r2SCAN+rVV10 run on vitreous HfO2, reaction Hf-O + CH3OH → Hf-OCH3 + H-O of one molecule with one Hf-O bond, at one 2.12 Å bond picked as typical, with the attacked Hf bonded to 6 O, and the leaving O to 4 Hf at angles of 89°, 102° and 137° to the bond, before the molecule comes (remark: a learned potential made the glass) finished: net atomic charge on the attacked Hf (Bader) = 2.63 e, Bader charge on the leaving O atom = -1.33 e
r2SCAN+rVV10 run on vitreous HfSiO4, reaction Hf-O + H2O → Hf-OH + H-O of one molecule with one Hf-O bond, at one 2.07 Å bond picked as typical, with the attacked Hf bonded to 6 O, and the leaving O to 3 Hf at angles of 98° and 138° to the bond, in the product (remark: a learned potential made the glass; other bonds change too; the attacked bond doesn't fully break) finished: net atomic charge on the attacked Hf (Bader) = 2.65 e, Bader charge on the leaving O atom = -1.30 e, AIM charge on the oxygen atom from the reactant molecule = -1.29 e, q_Bader(transferred H) = 0.66 e
r2SCAN+rVV10 run on vitreous Hf2Si2O5N2, reaction Hf-N + HF → Hf-F + H-N of one molecule with one Hf-N bond, at one 2.09 Å bond picked for a low transition state, with the attacked Hf bonded to 3 O and 3 N, and the leaving N to 1 Si and 2 Hf at angles of 111° and 122° to the bond, in the product (remark: a learned potential made the glass; other bonds change too; the molecule falls apart with no barrier; the attacked bond doesn't fully break) finished: net atomic charge on the attacked Hf (Bader) = 2.63 e, Bader charge on the leaving N atom = -1.78 e, AIM charge on the fluorine atom from the reactant molecule = -0.75 e, q_Bader(transferred H) = 0.43 e